First-principles data

Calculations on rhombohedral Ti5Al2C3(0001) on tetragonal AgInSe2(103) with r2SCAN+rVV10 yield a shortest nearest-neighbor distance across the interface of 2.53 Å and an interface dipole of -0.57 eV.
With r2SCAN+rVV10, we obtain for hexagonal WN(10-10) on trigonal Ac2O3(0001) a shortest nearest-neighbor distance across the interface of 1.86 Å and an interface dipole of 1.22 eV.
Calculations on Fm-3m ErSb(100) on P-3m1 ZrS2(0001) with r2SCAN+rVV10 yield a shortest nearest-neighbor distance across the interface of 2.84 Å and an interface dipole of -1.27 eV.
Calculations on cubic TiC(100) on orthorhombic SiSe2(010) with r2SCAN+rVV10 yield a shortest nearest-neighbor distance across the interface of 2.98 Å and an interface dipole of 0.55 eV.
Calculations on marcasite-type CuSe2(001) on 4H SiC(10-10) with r2SCAN+rVV10 yield a shortest nearest-neighbor distance across the interface of 2.00 Å and an interface dipole of 0.07 eV.
Calculations on cubic GeTe(100) on chalcopyrite MgGeP2(001) with r2SCAN+rVV10 yield a shortest nearest-neighbor distance across the interface of 2.37 Å.
Calculations on L12 ScRh3(110) on antifluorite Mg2Si(111) with r2SCAN+rVV10 yield a shortest nearest-neighbor distance across the interface of 2.31 Å and an interface dipole of 1.33 eV.
With r2SCAN+rVV10, we obtain for cubic NbC(100) on trigonal AgScSe2(10-10) a shortest nearest-neighbor distance across the interface of 2.29 Å and an interface dipole of -1.61 eV.